{"compound": "IrV3O9", "space_group": "C2/c", "method": "r2SCAN+U", "D_calc [g/cc]": 4.07, "energy above the convex hull of competing phases [meV atom⁻¹]": 17}
{"compound": "ordered Cd0.75Zn0.25S", "space_group": "P-43m", "method": "r2SCAN+rVV10", "κL along a at 300 K (BTE, r2SCAN) [W/m·K]": 9.38, "κ_lat,b (300 K, BTE, r2SCAN) [W/m·K]": 9.38, "lattice thermal conductivity along the c axis at 300 K (BTE, r2SCAN) [W/m·K]": 9.38, "phonon mean free path at which the normalized cumulative κL reaches 0.5 (BTE with r2SCAN, T = 300 K) [nm]": 110.8, "isotropic average of the lattice thermal conductivity tensor at 300 K without isotopic disorder (phonon Boltzmann equation, r2SCAN meta-GGA) [W/m·K]": 9.81, "relative weight of four-phonon processes in the scattering of heat-conducting phonons at 300 K from r2SCAN with van der Waals interactions [%]": 29.6}
{"compound": "LiPt7", "space_group": "Fm-3m", "method": "Eliashberg theory (on r2SCAN's linear response, with PBEsol's spin-orbit correction)", "electronic heat capacity coefficient calculated with r2SCAN, after any correction for spin-orbit interaction [mJ/(mol K²)]": 31.84, "anisotropic Eliashberg Tc with the r2SCAN functional (incl. SOC correction, if any) [K]": 1.0, "r2SCAN e-ph coupling parameter λ (incl. SOC correction, if any)": 0.48, "Tc from the isotropic Eliashberg equations using r2SCAN with any SOC correction applied [K]": 0.8, "intrinsic London penetration depth from r²SCAN, with any correction for spin-orbit coupling [nm]": 41, "clean-limit coherence length (r2SCAN, with any SOC correction) [nm]": 501}
{"compound": "clinopyroxene CaZnGe2O6", "space_group": "C2/c", "method": "r2SCAN with independent particles and HSE06's gap, at 589 nm", "optical birefringence at λ = 589 nm (provided ħω is below the direct bandgap)": 0.045, "real part of the refractive index at 589 nm (provided the direct gap exceeds the photon energy)": 1.82}
{"compound": "ordered In0.5GaAl0.5O3", "space_group": "C2/c", "method": "DFT-HSE06", "calculated smallest direct gap [eV]": 3.88}
{"compound": "HfTe4", "space_group": "P4/mcc", "method": "DFT-r2SCAN", "remark": "without scattering by electrons; metallic, and in good metals electrons carry most of the heat; the lattice part leaves out scattering by electrons, so may be too high", "electronic thermal conductivity κe at 300 K estimated using the Wiedemann-Franz law [W/m·K]": 9.30, "κL along a at 300 K (BTE, r2SCAN) [W/m·K]": 2.45, "κ_lat,b (300 K, BTE, r2SCAN) [W/m·K]": 2.45, "lattice thermal conductivity along the c axis at 300 K (BTE, r2SCAN) [W/m·K]": 4.01, "isotropic average of the lattice thermal conductivity tensor at 300 K without isotopic disorder (phonon Boltzmann equation, r2SCAN meta-GGA) [W/m·K]": 3.00, "phonon thermal conductivity κph in the direction where it is highest, from the Boltzmann equation with r2SCAN at 300 K [W/m·K]": 4.01}
{"compound": "α-MnMoO4", "space_group": "C2/m", "system": "temperature: 300", "method": "Boltzmann equation in PET-OMat, on a structure that the potential relaxed and DFT didn't", "MLIP-BTE average phonon linewidth normalized by frequency at 300 K [%]": 7.95, "relative weight of the Wigner coherence term in κ_lat at 300 K (BTE with an ML interatomic potential) [%]": 32.78, "4ph share of the total scattering rate of heat-carrying phonons at 300 K (phonon BTE with an ML potential) [%]": 21.5, "phonon mean-free-path at a normalised accumulated thermal conductivity of 0.5 at 300 K (Peierls–Boltzmann equation, ML interatomic potential) [nm]": 12.4}
{"compound": "ordered Mg0.4Cd0.2Zn0.4S", "space_group": "I-4m2", "method": "DFT-r2SCAN", "κL along a at 300 K (BTE, r2SCAN) [W/m·K]": 10.64, "κ_lat,b (300 K, BTE, r2SCAN) [W/m·K]": 10.64, "lattice thermal conductivity along the c axis at 300 K (BTE, r2SCAN) [W/m·K]": 6.31, "phonon mean free path at which the normalized cumulative κL reaches 0.5 (BTE with r2SCAN, T = 300 K) [nm]": 91.1, "isotropic average of the lattice thermal conductivity tensor at 300 K without isotopic disorder (phonon Boltzmann equation, r2SCAN meta-GGA) [W/m·K]": 9.50, "four-phonon (4ph) share of scattering among the phonons responsible for heat transport at 300 K from the Peierls–Boltzmann equation in r2SCAN [%]": 13.3}
{"compound": "HgIn2O4", "space_group": "Fd-3m", "system": "wavelength: 355, thickness: 2000, diameter: 50, bias: 3, gap: HSE06, bands: semilocal, hole mobility: 20", "method": "HSE06, with r2SCAN's spin-orbit correction", "remark": "with an input set by hand", "calculated band gap energy Eg of the photodiode material [eV]": 1.55}
{"compound": "ScOF", "space_group": "P4/mmm", "method": "r2SCAN+rVV10", "formation enthalpy [eV/atom]": -3.9}
{"compound": "Ti3Ni4Zn", "space_group": "R-3m", "system": "(01-15) surface", "method": "DFT-r2SCAN", "vacuum work function [eV]": 3.8}
{"compound": "Zn2GaO2N", "space_group": "P63mc", "method": "DFT-HSE06", "calculated smallest direct gap [eV]": 2.46, "calculated Eg^SOC [eV]": 2.45, "D_calc [g/cc]": 5.82, "energy above the convex hull of competing phases [meV atom⁻¹]": 4}